{"formula": "LaPtGe₂", "sg": "Cmcm", "case": "+3.6% uniaxial strain along [010]", "xc": "r²SCAN", "computed band gap Eg [eV]": 0.00}
{"formula": "TiFeN", "sg": "P4/nmm", "case": "spins up-up-down-down", "xc": "HSE06", "computed band gap Eg [eV]": 0.00}
{"formula": "TiMoHfO₉", "sg": "P4mm", "xc": "HSE06", "remark": "doubtful: it relaxed to a cell whose proportions differ from the given one's by over 8%", "computed band gap Eg [eV]": 0.00}
{"formula": "FeCu₇", "sg": "Fm-3m", "xc": "BEEF-vdW", "computed band gap Eg [eV]": 0.00}
{"formula": "SiGeO₄", "sg": "I-4", "xc": "HSEsol", "computed band gap Eg [eV]": 6.76}
{"formula": "Ba₄Pd₄Li₃CuZn₄", "sg": "R3m", "xc": "HSE06", "computed band gap Eg [eV]": 0.00}
{"formula": "HfZrSi₂O₈", "sg": "P-42m", "case": "on the lattice of HfZrTi2O8", "xc": "r²SCAN", "computed band gap Eg [eV]": 1.65}
{"formula": "Cd₂Hg₂ZnSe₃S₂", "sg": "Cm", "case": "+2% biaxial strain in the (100) plane, other dimensions held", "xc": "HSE06", "computed band gap Eg [eV]": 0.93}
{"formula": "W₂CrSe₄Te₂", "sg": "P3m1", "case": "+0.75% biaxial strain in the (0001) plane", "xc": "GW (G₀W₀@PBE)", "computed band gap Eg [eV]": 0.70}
{"formula": "LiVTe2", "sg": "P63/mmc", "xc": "optB88-vdW", "computed band gap Eg [eV]": 0.29}
{"formula": "Ru₂Mn", "sg": "P-3m1", "case": "on the lattice of Fe2Mn", "xc": "TM", "computed band gap Eg [eV]": 0.00}
{"formula": "bcc metallic silver", "xc": "AM05", "computed band gap Eg [eV]": 0.00, "lab value": "Ag (phase not stated): band gap = 0 eV (a metal, no gap)"}
{"formula": "Fe₃Co₃Pt₂", "sg": "Fmmm", "case": "-2.25% biaxial strain in the (010) plane", "xc": "r²SCAN", "remark": "doubtful: it relaxed to a cell whose proportions differ from the given one's by over 8%", "computed band gap Eg [eV]": 0.00}
{"formula": "Mg3CdZn2S6", "sg": "Cm", "xc": "r²SCAN", "computed band gap Eg [eV]": 3.04}
{"formula": "VPt₂SSe₅", "sg": "P3m1", "xc": "PBEsol", "computed band gap Eg [eV]": 0.00}
{"formula": "gamma-selenious anhydride", "case": "+5.4% shear strain between [001] and [100]", "xc": "B1WC", "computed band gap Eg [eV]": 4.95}